{"compound": "Zn at the Σ17 (530)[001] symmetric tilt boundary in bcc Mo", "system": "X_Mo substitutional at the GB, distance to GB plane 3.0 Å, one X atom per 0.87 nm²", "method": "r²SCAN", "remark": "this method missed its lab check", "segregation energy from a substitutional site in bulk Mo (negative if bound) [eV]": -0.29}